First-principles data

formula & case & functional & remark & ²⁹Si principal hyperfine coupling constant (smallest in magnitude) [MHz] & ²⁹Si principal hyperfine coupling constant (intermediate in magnitude) [MHz] & ²⁹Si A-tensor eigenvalue of greatest magnitude [MHz] \\
\hline
elemental silicon & pair made of Mn in an interstitial position and substitutional Au, charge -1, spin 5/2, about C3v symmetry, nucleus: Si with 4 Si at 2.32 to 2.44 Å and 1 Mn at 2.50 Å, 2.5 Å from the atom with the most spin, mean of 3 alike & HSE & sensitive to the k-mesh; the isotropic part lacks core polarization & 2.21 & 2.59 & 5.43 \\
4H-carborundum & pair made of C-site P and C-site Cl, 4H polytype, charge -1, spin 1/2, on the hexagonal site of C and the quasi-cubic site of C, about C1 symmetry, nucleus: Si with 4 C at 1.88 to 1.89 Å, 2.68 Å from the atom with the most spin & HSE & probably depends on the cell's size; rough, as it's sensitive to the k-mesh; the isotropic part lacks core polarization & -36.0 & -36.2 & -41.5 \\